{"formula": "beta-Ti3Au", "case": "vanadium substituting for Au, 1 of 8 replaced", "xc": "r²SCAN+SOC", "remark": "doubtful: it includes the strain energy of another functional's geometry", "substitution energy [eV]": 2.38}
{"formula": "Fe1 Mn2 V3", "sg": "P4/mmm", "case": "Ni_{Mn}, 1 of 8 replaced", "xc": "DFT-PBEsol", "substitution energy [eV]": 0.89}
{"formula": "copper(I) tetracyanoborate", "sg": "P-43m", "xc": "DFT (LDA)", "calculated widest band gap in the vicinity of the Fermi level [eV]": 3.436, "calculated HOMO-LUMO gap [eV]": 3.436}
{"formula": "Fr1 Sn1 Te3", "sg": "P-1", "xc": "PET-MAD-S 1.6 (machine-learned potential)", "remark": "without LO-TO splitting", "highest phonon wavenumber at q = 0 (without LO–TO splitting) [1/cm]": 197}
{"formula": "Mg1 Rh4 Zr3", "sg": "R-3m", "case": "(11-20) face, 6.8 Å thin film", "xc": "DFT-PBEsol", "γ_surf [J m-2]": 1.68}
{"formula": "In5P2As3", "sg": "C2", "case": "(100) surface, 19.0 Å film", "xc": "HISS", "CBM depth below vacuum [eV]": 3.56}
{"formula": "WSi2C3", "sg": "Imm2", "case": "(010) surface, 19.1 Å film", "xc": "HLE17", "density of states N(E) averaged over approximately EF ± 0.2 eV [states/eV per atom]": 0.303}
{"formula": "Pt2 S1 Se3", "sg": "Cm", "case": "atomically thin sheet, 2 layers thick", "xc": "HSE06+D3(BJ)", "remark": "doubtful: this k-mesh is coarse for a metal", "ionization potential [eV]": 5.83}
{"formula": "C3 Hf4 O1", "sg": "Cmmm", "case": "B_{C} (site 1 of 2), 1 of 12 replaced", "xc": "DFT-PBEsol", "density of states N(E) averaged over approximately EF ± 0.4 eV [states/eV per atom]": 0.229}
{"formula": "Pt5 S2 Se3 Te5", "sg": "P3m1", "case": "neutral V_{Te} (site 1 of 5), 60-atom host supercell, chemical potentials taken from the elemental phases", "xc": "r²SCAN+D3(BJ)", "defect formation energy [eV]": 2.15}
{"formula": "Ag1 La3 Pd2", "sg": "R-3c", "case": "(11-20) face, 3.8 Å thin film", "xc": "DFT-r2SCAN", "average nearest-neighbor distance [Å]": 2.838, "minimum atomic pair distance r_min [Å]": 2.804}
{"formula": "Al1 N1 V2", "sg": "P63/mmc", "case": "neutral Vac_{V}, 32-atom host supercell, chemical potentials taken from the elemental phases", "xc": "MS-B86bl", "remark": "doubtful: it includes the strain energy of another functional's geometry", "defect formation energy [eV]": 1.74}